DFT results

Compound & Space group & Method & Result \\
\hline
Cd₂ZrO₄ & P4₃22, No. 95 & MACE-MPA-0 (machine-learned potential) & isotropic shear modulus μ (Hill approximation) 37.23 GPa; VRH Young's modulus 101.5 GPa; C11 183.1 GPa; C12 85.98 GPa; C13 105.8 GPa; C33 149.8 GPa \\
RbHgF₂Br & P2₁/m, No. 11 & GGA-PBEsol & isotropic shear modulus μ (Hill approximation) 5.16 GPa; VRH Young's modulus 13.13 GPa; Poisson's ratio (Hill) 0.272; longitudinal wave speed cL in a polycrystal 1.779 km s⁻¹; polycrystalline shear wave velocity 0.996 km s⁻¹ \\
YNbN₂ & P6₃/mmc, No. 194 & PET-OMat-S (machine-learned potential) & isotropic shear modulus μ (Hill approximation) 152.4 GPa; VRH Young's modulus 369.9 GPa; C11 408.0 GPa; C12 112.9 GPa; C13 117.4 GPa; C33 426.8 GPa \\
Cd2HgO3 & R-3m & MACE-MPA-0 (machine-learned potential) & isotropic shear modulus μ (Hill approximation) 17.85 GPa; VRH Young's modulus 50.29 GPa; C11 113.2 GPa; C12 62.80 GPa; C13 75.22 GPa; C33 217.4 GPa \\
CrNi₅ & P-62m, No. 189 & MEAM (force field) & isotropic shear modulus μ (Hill approximation) 80.39 GPa; VRH Young's modulus 210.8 GPa; C11 311.9 GPa; C12 149.2 GPa; C13 99.66 GPa; C33 350.3 GPa \\
Y6Rh4Zn3Au3 & Amm2 & PET-OMAD-S (machine-learned potential) & isotropic shear modulus μ (Hill approximation) 34.76 GPa; VRH Young's modulus 93.15 GPa; largest normal-mode wavenumber at the simulation cell's Brillouin-zone center 208.9 1/cm; mixing enthalpy with respect to P-62m Y₃Rh₂Au₃ and P-62m Y₃Rh₂Zn₃ -12.97 meV/atom; Poisson's ratio (Hill) 0.340; longitudinal wave speed cL in a polycrystal 3.981 km s⁻¹ \\
BaNiO₂ & P3₁21, No. 152 & GGA-PBEsol & isotropic shear modulus μ (Hill approximation) 31.98 GPa; VRH Young's modulus 86.56 GPa; C11 133.8 GPa; C12 80.93 GPa; C13 78.72 GPa; C33 139.9 GPa \\
TlCdSbCl₆ & P312, No. 149 & PET-OMat-S (machine-learned potential) & isotropic shear modulus μ (Hill approximation) 4.68 GPa; VRH Young's modulus 12.71 GPa; C11 28.32 GPa; C12 17.94 GPa; C13 10.26 GPa; C33 14.29 GPa \\
Cd₄MgHgZn₂Te₈ & Imm2, No. 44 & PET-OMAD-S+D3(BJ) (machine-learned potential) & isotropic shear modulus μ (Hill approximation) 14.49 GPa; VRH Young's modulus 39.27 GPa; largest normal-mode wavenumber at the simulation cell's Brillouin-zone center 274.7 1/cm; mixing enthalpy with respect to Amm2 Cd₂HgZnTe₄ and Amm2 Cd₂MgZnTe₄ 0.672 meV/atom; Poisson's ratio (Hill) 0.355; longitudinal wave speed cL in a polycrystal 3.266 km s⁻¹ \\
Au₂C₃SeS₂ & P-1, No. 2 & PET-OMAD-S (machine-learned potential) & isotropic shear modulus μ (Hill approximation) 11.68 GPa; VRH Young's modulus 29.95 GPa; largest normal-mode wavenumber at the simulation cell's Brillouin-zone center 1480 1/cm; Poisson's ratio (Hill) 0.282; longitudinal wave speed cL in a polycrystal 2.415 km s⁻¹; polycrystalline shear wave velocity 1.331 km s⁻¹ \\
TaNb3P4 & Cm & PET-OMAD-S (machine-learned potential) & isotropic shear modulus μ (Hill approximation) 99.97 GPa; VRH Young's modulus 251.2 GPa; largest normal-mode wavenumber at the simulation cell's Brillouin-zone center 416.4 1/cm; mixing enthalpy with respect to Cmcm TaP and Cmcm NbP -0.515 meV/atom; Poisson's ratio (Hill) 0.257; longitudinal wave speed cL in a polycrystal 6.135 km s⁻¹ \\
B₃N₂As & R32, No. 155 & PET-OMat-S+D3(BJ) (machine-learned potential) & isotropic shear modulus μ (Hill approximation) 37.82 GPa; VRH Young's modulus 92.83 GPa; C11 324.9 GPa; C12 51.76 GPa; C13 6.87 GPa; C33 25.64 GPa \\